Simulation summary

At the MS2 level, GaAlO₃ (Pm3̄m) shows an energy of formation of -1.71 eV per atom.

According to PBE+U, LaMn₂PbO₆ (R32) has an energy of formation of -2.34 eV per atom.

At the MACE-MPA-0 (machine-learned potential) level, a sheet of WSSe shows an energy of formation of -0.42 eV per atom.

According to GGA-PBE, Y₁₂Ni₆Pb (Im3̄) has an energy of formation of -0.39 eV per atom.